Simulation summary

Task: estimate the r²SCAN result for the (112) surface of tetragonal HfRuIrIn in P42/mmc.
Answer: surface formation energy 2.1 J/m²

Q: What does r²SCAN give for the (010) surface of triclinic PtIn14Ge6S28 in P-1?
A: The surface formation energy is 0.2 J/m².

Q: What does r2SCAN+rVV10 give for the (100) surface of RhGeRuTe3 in P21?
A: The surface formation energy is 1.0 J/m².

Q: What does r2SCAN+rVV10 give for the (001) surface of NaTeO3F in P21/c?
A: The surface formation energy is 0.4 J/m².

Q: What does r²SCAN give for the (111) surface of tetragonal Nb4O5 in P42/nmc?
A: The surface formation energy is 1.9 J/m².

Q: What does r²SCAN give for the (311) surface of cubic ScTiW2 in Fm-3m?
A: The surface formation energy is 1.4 J/m².

Task: estimate the r²SCAN result for the (11-23) surface of hexagonal Y2Mo3N6 in P63/mcm.
Answer: surface formation energy 2.0 J/m²

Q: What does r²SCAN give for the (100) surface of monoclinic Cu2CdSnSe2S2 in C2?
A: The surface formation energy is 0.3 J/m².

Q: What does r²SCAN give for the (10-10) surface of hexagonal Lu2O2S in P63/mmc?
A: The surface formation energy is 1.0 J/m².

Task: estimate the r²SCAN result for the (101) surface of monoclinic LiAg3Te2 in P21/c.
Answer: surface formation energy 0.1 J/m²

Q: What does r²SCAN give for the (221) surface of tetragonal TiW2Au in P42/mmc?
A: The surface formation energy is 2.6 J/m².

Q: What does r2SCAN+U give for the (011) surface of monoclinic TiVO4(OH) in P21/c?
A: The surface formation energy is 0.6 J/m².

Q: What does r²SCAN give for the (010) surface of orthorhombic AlTeAt in Pnma?
A: The surface formation energy is 0.0 J/m².

Q: What does r²SCAN give for the (100) surface of monoclinic Zn2Be3Si5N10 in Pc (remark: may be polar)?
A: The surface formation energy is 2.9 J/m².

Q: What does r2SCAN+rVV10 give for the (010) surface of orthorhombic CuMgZn8S9I in Pmc21?
A: The surface formation energy is 0.1 J/m².

Task: estimate the r2SCAN+rVV10 result for the (0001) surface of trigonal Nb(SeO3)F3 in P3 (remark: may be polar).
Answer: surface formation energy 0.7 J/m²